Computed values

Task: estimate the r2SCAN+rVV10 result for a BiTeBr/In2Se3-tet van der Waals heterostructure (remark: unreliable, as it has next to no gap).
Answer: interface dipole 0.009 eV

Task: estimate the DFT-r2SCAN result for Ga$_{7}$Ir$_{2}$Sc in I4/mmm.
Answer: quadrupole coupling size (Ir) 141 MHz and highest NQR line (Ir) 70.3 MHz